hexagonal lanthanum sesquioxide, (0001) surface plane, 12.1 Å thick
functional: DFT (PBEsol)
E_vac − E_VBM: 5.54 eV

γ-lithium aluminium oxide, (001) surface plane, 7.9 Å thick
functional: HSE06@PBE
E_vac − E_VBM: 7.63 eV